DFT results

With ωB97M-V/SMD//B3LYP-D4, we obtain for OH⁻-mediated Si–Ge bond scission in the SiGe model cluster Si(GeH$_{3}$)(SiH$_{3}$)(OH)-GeH$_{3}$ in water (3 additional explicit water molecules, 1 M etchant, direct pathway without an adduct, not the lowest path found) (remark: this method missed its lab check; ωB97M-V's barriers for Ge and SiGe are far above those from measured etch rates) a maximum Gibbs energy rise from the reactants or any minimum to a later transition state at 25 °C of 57.9 kJ/mol. Calculations on an In atom (bonded to 1 H at 2.05 Å and 5 O at 2.09 to 2.30 Å; bonded to the added H; 1.1 Å into the amorphous In3GaZn2O8 from the interface) at an O vacancy with added H (charge +1; 0.8 Å into the amorphous In3GaZn2O8 from the interface) in a stack of amorphous In$_{3}$GaZn$_{2}$O$_{8}$ capped with amorphous Al$_{2}$O$_{3}$ with hybrid DFT (HSE06) (remark: one small model of the interface) yield a ground-state IAO charge of In of 1.18 e. Calculations on a gain peak (mostly the C-H stretch of CH3 bonded to N; the higher in wavenumber of 2 such) in the infrared difference spectrum (after less before, reacting groups only, field normal to the surface, 20 cm-1 line width) of the step SiMe3(NMe2) → SiMe3* + NMe2* on Ru(0001) covered by a quarter monolayer of hcp-hollow O in a (2×2) structure (1.0 nm² supercell) with r²SCAN+rVV10 (remark: such values missed their lab check in r2SCAN+rVV10; the product may have lower forms) yield a ν̃_harm of 2981 1/cm. With HSE06 on r²SCAN+rVV10 geometries, we obtain for polar orthorhombic (Pca21) HfO2 with Y on 6.25% of the cation sites and Nb on 6.25% of the cation sites ((001) film at -2% biaxial strain, one quasi-random Hf28Y2Nb2O64 cell, uniform polarization reversal with oxygen crossing the cation planes, through Pbcm) (remark: not checked against measurements) an activation barrier for ferroelectric switching of 158.1 meV per formula unit. With rev-vdW-DF2//r²SCAN+rVV10, we obtain for the reaction Al* + 3 F* + 3 HBr(g) → Al vacancy + AlBr3(g) + 3 HF(g) at a top Al atom (originally bonded to 6 F) on α-AlF3(01-12) at its sixfold site (1.92 nm² cell) (remark: r2SCAN+rVV10 missed its lab check on which materials etch) an overall reaction energy per removed atom of 5.54 eV. With rev-vdW-DF2//r²SCAN+rVV10, we obtain for the removal of one surface atom as WBr5(g) on W(110) + 10.6 Br/nm² (adsorbed on the bare surface) (surface unit cell of 0.85 nm²) (remark: not checked against measurements; an upper bound) a removal energy at the easiest site found, with any ligands taken from the surface of 5.33 eV. Calculations on B_C–H complex near the SiO$_{2}$/4H-SiC(11$\bar{2}$0) interface (2.2 Å on the 4H-SiC side of interface 1) with HISS (remark: one site in one model; includes a wider rearrangement of the stack; the passivant doesn't stay bonded at the defect; its depth differs with its charge; not checked against measurements) yield a binding energy of H relative to a free H atom (positive if bound), charge state +3 before and after binding of 2.56 eV, a binding energy of H relative to a free H atom (positive if bound), charge state +2 before and after binding of 2.49 eV and a hydrogen binding energy referenced to the isolated atom (ε$_{F}$ = E$_{VBM}$ of 4H-SiC, positive if favorable) of 2.56 eV. With r²SCAN-D4/SMD//B3LYP-D4, we obtain for rupture of the silicon–oxygen bond of the low-k organosilicate model compound Si(CH$_{3}$)$_{2}$(OH)-OSi(OH)$_{3}$ by the H$_{2}$F$_{3}$⁻ anion in an aqueous medium (explicit solvation by 3 further H2O, 1 mol dm⁻³ etchant, associative mechanism as an alternative to the lowest route found) (remark: this method missed its lab check) a maximum Gibbs energy rise from the reactants or any minimum to a later transition state at 25 °C of 77.3 kJ/mol. Calculations on the ligand transfer F* + SiF3Cl → Cl* + SiF4, which hands Cl to a top Li atom (originally bonded to 5 F) on (100)-oriented LiF surface (surface unit cell of 1.18 nm²) with ωB97M-V//r²SCAN+rVV10 (remark: not checked against measurements) yield an adsorption energy before reaction (negative if bound) of -0.33 eV, an energy of the separated products relative to the separated reactants of -0.29 eV, a reaction energy to the adsorbed products, referenced to the separated reactants, excluding desorption of -0.55 eV and a product desorption energy of 0.26 eV. Calculations on an O atom (bonded to 1 In and 2 Ga; 2.55 Å from the defect) at an O vacancy with one H 2.1 Å away (charge -1; as H on metal; the missing O was bonded to 2 Ga and 1 Zn; the metals nearest to the vacant site are Ga at 1.4 Å, Ga at 1.4 Å, Zn at 1.9 Å, Ga at 3.8 Å and In at 3.8 Å) in a-InGaZnO$_{4}$ (low density, 5.24 g/cc) with HSE06 on r²SCAN geometries (remark: such values missed their lab check; a learned potential made the glass; metals trap two of the electrons, and in HSE06 such forms are almost never as stable as charge +1) yield a ¹⁷O quadrupolar coupling constant C_Q of 5.33 MHz. With r²SCAN on HSE06 geometries, we obtain for a pair made of substitutional S on the O site and a vacant O site in m-HfO$_{2}$ (charge +1, spin 1/2, on the O site with 3 Hf at a mean 2.08 Å and the O site with 3 Hf at a mean 2.08 Å, about C1 symmetry, nucleus: Hf with 7 O at 2.04 to 2.24 Å, 3.89 Å from the atom with the most spin) (remark: hardly checked against measurements for such a metal; the orbital term is left out, and may be large; the isotropic part lacks core polarization) a ¹⁷⁷Hf Fermi contact hyperfine interaction of 12.9 MHz and a dipolar ¹⁷⁷Hf hyperfine coupling constant T (A∥ = a$_{iso}$ + 2T) of -0.35 MHz. With HSE06 ΔSCF on r²SCAN+rVV10 geometries, we obtain for a Cl atom (in Cl4H5HfN3Ta; bonded to Ta; Cl-Ta 2.40 Å) of the adsorbed product of the step Hf-N-H* + TaCl5 → Hf-N-TaCl4* + HCl (earlier: HfCl4 binds at N-H and loses Cl as HCl, then NH3 replaces the grafted group's Cl with NH2, releasing HCl (three times)) on β-Si$_{3}$N$_{4}$ (0001) facet functionalized with NH$_{2}$ at 6.0/nm² and NH at 6.0/nm² (surface coverage 0.67 nm⁻²) (remark: not checked against measurements; the product may have lower forms) a Cl 2p3/2 core-level shift vs. the mean of the 5 Cl atoms bonded to Ta in gas-phase TaCl$_{5}$ of -4.74 eV.